Calculated properties

HSEsol predicts that a neutral Pd-on-Tl antisite defect (Pd$_\text{Tl}$) in Y-Pd-Tl compound YPdTl (P31m) (simulation box of 27 atoms) has a density of states within about 0.4 eV of the Fermi energy of 0.507 states/eV per atom. HISS gives a neutral Sr-on-In antisite defect (Sr$_\text{In}$) (site 1 of 5) in Sr-Ir-In compound SrIrIn$_6$ (Pmma) (simulation box of 32 atoms) a density of states within about 0.4 eV of the Fermi energy of 0.253 states/eV per atom. r2SCAN predicts that a neutral B interstitial (B$_\text{i}$) in Pd-Au-In compound PdAuIn$_4$ (P4/mmm) (simulation box of 24 atoms) has a density of states within about 0.4 eV of the Fermi energy of 0.309 states/eV per atom. PBEsol predicts that a Ga dopant on a B site (Ga$_\text{B}$) in LaMn$_2$BSi$_2$ (P4/mmm) (1 in every 4 substituted) has a density of states within about 0.4 eV of the Fermi energy of 0.628 states/eV per atom, a spin polarization P close to the Fermi level of -13.18 %, a total spin magnetic moment of the cell of 4.262 μB and a largest on-site spin moment of 0.815 μB. r2SCAN-L gives the Zr-Zn-Ga compound Zr$_4$ZnGa (I422) a density of states within about 0.4 eV of the Fermi energy of 1.022 states/eV per atom. LDA gives Cd$_4$FeOSe$_4$ (I$\bar{4}$) a density of states within about 0.4 eV of the Fermi energy of 0.345 states/eV per atom, a spin polarization P close to the Fermi level of -96.08 % and a largest on-site spin moment of 3.416 μB. r2SCAN+SOC gives an As dopant on a Se site (As$_\text{Se}$) (site 2 of 5) in ordered NbMoS$_{1.5}$Se$_{2.5}$ (P3m1) (1 in every 15 substituted) a density of states within about 0.4 eV of the Fermi energy of 0.544 states/eV per atom. HSE06 gives Al substituting for Ge (6-fold site) in HfGe2 (C2/c) (1 in 20) a density of states within about 0.4 eV of the Fermi energy of 0.207 states/eV per atom.